First-principles data

compound	case	method	remark	result
bare monoclinic HfO2(001)	F atom (bonded to 2 Hf of the surface) of reacted F2 (split into 2 × F (on Hf)), coverage 0.95 per nm²	r2SCAN ΔSCF on r2SCAN+rVV10 geometries	its lab check passed, but had no case like this; the surface is metastable, as it has a lower form; other products may be lower	core-level F 1s binding energy (from the vacuum level of the adsorbate-free surface, calibrated to one measured line) 691.08 eV
dimerized (100) surface of Si0.5Ge0.5 with (2×1) periodicity and one hydrogen atom adsorbed on each dimer atom	F atom (bonded to Si of the surface) of reacted SF4 (split into F3S (on Ge) and F (on Si)), adsorbed at a surface density of 0.82 × 10¹⁴ per cm²	r2SCAN ΔSCF on r2SCAN+rVV10 geometries	its lab check passed, but had no case like this; one random arrangement of the alloy; other products may be lower	core-level F 1s binding energy (from the vacuum level of the adsorbate-free surface, calibrated to one measured line) 690.27 eV
clean α-Al2O3(0001) slab	F atom (bonded to C, and to Al of the surface) of intact adsorbed CH3F, adsorbed at a surface density of 0.73 × 10¹⁴ per cm²	PBEsol ΔSCF on r2SCAN+rVV10 geometries	its lab check passed, but had no case like this; less sure, as electrons probably drifted into a level that the hole pulls down	core-level F 1s binding energy (from the vacuum level of the adsorbate-free surface, calibrated to one measured line) 694.00 eV
bare AlN(10-10)	F atom (in C4F3; bonded to C; F-C 1.34 Å; one of 2 alike) of reacted hexafluorobutadiene (split into 3 × F (on Al) and C4F3 (on Al and N)), coverage 1.08 per nm²	HSE06 ΔSCF on r2SCAN+rVV10 geometries	its lab check passed, but had no case like this; other products may be lower	core-level F 1s binding energy (from the vacuum level of the adsorbate-free surface, calibrated to one measured line) 690.88 eV
fluorinated wurtzite ZnO(10-10) with 11.9 F per nm²	surface F atom (bonded to 3 Zn; 3.0 Å below the adsorbate-free surface's top heavy atom; one of 2 alike) beside reacted BCl3 (split into BCl2 (on O) and Cl (on Zn)), adsorbed at a surface density of 0.75 × 10¹⁴ per cm²	r2SCAN ΔSCF on r2SCAN+rVV10 geometries	its lab check passed, but had no case like this; the surface is metastable, as it has a lower form; other products may be lower	core-level F 1s binding energy (from the vacuum level of the adsorbate-free surface, calibrated to one measured line) 691.11 eV
amorphous Al2O3 film on amorphous InGaZnO4	added F atom (bonded to 1 Al at 1.74 Å and 1 Ga at 1.93 Å with an angle of 112°; 1.0 Å into the amorphous Al2O3 from the interface) at an O vacancy with added 2 F (charge 0; 2.4 Å into the amorphous Al2O3 from the interface) in a stack	HSE06 ΔSCF	atoms' shifts narrowly missed their lab check; one small model of the interface	core-level F 1s binding energy (on a scale that puts the mean O 1s line of the amorphous Al2O3 at 531 eV, calibrated to one measured line of each element) 686.75 eV
Si(100)-(2×1):F with F–Si–Si–F dimers	surface F atom (bonded to Si of the adsorbate; 0.2 Å above the adsorbate-free surface's top heavy atom) beside reacted Si(OEt)4 (split into C6H15FO3Si (with F from the slab, with no bond to the surface) and C2H5O (on Si)), adsorbed at a surface density of 0.85 × 10¹⁴ per cm²	r2SCAN ΔSCF on r2SCAN+rVV10 geometries	its lab check passed, but had no case like this; other products may be lower	core-level F 1s binding energy (from the vacuum level of the adsorbate-free surface, calibrated to one measured line) 691.68 eV
a-HfO2 on monolayer WSe2	added F atom (bonded to 1 Hf at 1.91 Å; at the interface) at a Se vacancy with added 2 F (charge -2; 1.2 Å into the monolayer WSe2 from the interface) in a stack	PBEsol ΔSCF on HSE06+D3(BJ) geometries	atoms' shifts narrowly missed their lab check; one small model of the interface	core-level F 1s binding energy (from the valence band maximum of monolayer WSe2, calibrated to one measured line) 683.30 eV